We ran HSE06 on an atomically thin sheet of YBiO<sub>2</sub>I<sub>2</sub> (remark: doubtful) and found that its IP is 6.85 eV.
When a (100)-oriented In<sub>3</sub>GaAlSb<sub>5</sub> surface (#44) (6.8 Å slab) is calculated with LDA (remark: doubtful: it includes the strain energy of another functional's geometry), the surface energy per unit area is 0.62 J m-2.
We ran SevenNet-0 (machine-learned potential) on CsRb<sub>2</sub>Mg<sub>12</sub>As<sub>9</sub> (#65) and found that its S-wave velocity of the polycrystalline material is 1.840 km/s and its elastic-constant Debye temperature T<sub>D</sub> is 204.0 K.
We ran r2SCAN+rVV10 on a zirconium dopant on a nickel site (ZrNi) in NiSi<sub>2</sub> (#225) (1 out of 8) and found that its substitution energy E<sub>sub</sub> is 3.00 eV.
We ran PET-MAD-S 1.6 (machine-learned potential) on PdGaF6 (P-1) and found that its minimum optical phonon frequency ω<sub>min</sub> at the Γ point (imaginary modes negative) is 137.8 cm⁻¹.
When a (001)-oriented rock-salt ThN surface (12.8 Å slab) is calculated with PBEsol, the surface energy per unit area is 1.34 J m-2.
We ran r2SCAN on a film with its surfaces parallel to the (100) planes of ZrCoPt<sub>2</sub> (film thickness ca. 8 Å, Miller indices {110} in the underlying tetragonal lattice, Ir substitution at the outermost Co positions) and found that its DOS within ~0.2 eV of E<sub>F</sub> is 0.727 states/eV per atom, its spin polarisation near the Fermi level is -20.16 % and its largest local spin magnetic moment μ<sub>spin</sub> is 2.041 Bohr magnetons.
When a neutral vacant potassium site (VK) in RbKMgH<sub>4</sub> (#107) (63-atom host supercell, chemical potentials taken from the elemental phases) is calculated with PET-OMat-S+D3(BJ) (machine-learned potential), the ΔE<sub>f</sub> is 1.93 eV.
We ran r2SCAN+SOC on a neutral vacant niobium site (VNb) (site 3 of 3) in Nb<sub>5</sub>WC<sub>2</sub>N<sub>4</sub> (#44) (simulation box of 24 atoms) and found that its DOS within ~0.4 eV of E<sub>F</sub> is 0.349 states/eV per atom.
We ran PBEsol on a film with its surfaces parallel to the (111) planes of YbIn<sub>3</sub> (t ≈ 8 Å, outermost In atoms replaced with Ga) and found that its work function φ is 3.37 eV.
When a sheet of VSe2H (R3m) (3 layers) is calculated with HSE06+D3(BJ), the IP is 5.69 eV.
We ran r2SCAN+D4 on a (10-10)-oriented CaAgBi surface (#186) (4.2 Å slab) and found that its surface energy per unit area is 0.81 J m-2.
We ran r2SCAN on a (010)-oriented InGa<sub>2</sub>P<sub>2</sub>Sb surface (#8) (8.2 Å slab) and found that its surface energy per unit area is 0.64 J m-2.
We ran HSE06+D3(BJ) on a neutral Se-on-W antisite (next to 5 S and 1 Se) in Nb2W2S7Se (P1) (24-atom cell) and found that its DOS within ~0.4 eV of E<sub>F</sub> is 0.219 states/eV per atom.
When a tin dopant on a lead site (SnPb) (next to 5 S and 1 Se) in Pb<sub>3</sub>S<sub>2</sub>Se (#123) (1 out of 12) is calculated with PBEsol, the calculated E<sub>gap</sub> (HOMO-LUMO) is 0.018 eV.
We ran r2SCAN on YScIn4N6 (C2/m) and found that its calculated bandgap energy is 1.05 eV.
We ran MACE-MPA-0 (machine-learned potential) on a lead dopant on a molybdenum site (PbMo) in Zr<sub>2</sub>MoRh (#123) (1 out of 8) and found that its substitution energy E<sub>sub</sub> is 0.31 eV.
When Rb2MnI6 (Fm-3m) is calculated with PBEsol+DMFT, the largest local d moment surviving at long times in the paramagnet is 3.761 Bohr magnetons and the largest instantaneous d-electron local moment is 3.927 Bohr magnetons.
We ran optPBE-vdW on the (100) surface of Ti2W2CN (I-4m2) (6.3 Å film) (remark: doubtful: it includes the strain energy of another functional's geometry) and found that its surface energy per unit area is 2.21 J m-2.
We ran r2SCAN on a hafnium dopant on a zirconium site (HfZr) (site 1 of 2) in Zr<sub>3</sub>TiN<sub>4</sub> (#139) (16.7% Hf doping) and found that its DOS within ~0.4 eV of E<sub>F</sub> is 0.375 states/eV per atom.
We ran r2SCAN on a silicon dopant on a nitrogen site (SiN) (6-fold site) in LaTaN<sub>2</sub>O (#26) (1 out of 16) and found that its lattice constant a is 4.040 angstrom, its cell parameter along the b axis is 5.799 angstrom, its lattice parameter c is 5.976 angstrom, its doped-site bond distance d<sub>avg</sub>, averaged over the 2 nearest neighbours is 2.403 angstrom and its ΔV<sub>atom</sub>/V<sub>atom</sub> is 4.982 %.
We ran r2SCAN on Bi substituting for Sc in ScHCl (R-3m) (1 in 8) and found that its DOS within ~0.4 eV of E<sub>F</sub> is 0.161 states/eV per atom.
When Sc<sub>4</sub>Rh<sub>2</sub>CoPd (#12) is calculated with r2SCAN, the lattice constant a is 7.875 angstrom, the cell parameter along the b axis is 4.540 angstrom, the lattice parameter c is 7.866 angstrom, the mass per unit volume is 6.906 g cm⁻³, the average nearest-neighbor distance ⟨d<sub>NN</sub>⟩ is 2.723 angstrom and the mean separation ⟨d⟩ between palladium and its 14 closest neighbors is 2.986 angstrom.
We ran PBEsol on a (100)-oriented CaFeC surface (#129) (12.0 Å slab) and found that its work function φ is 3.42 eV.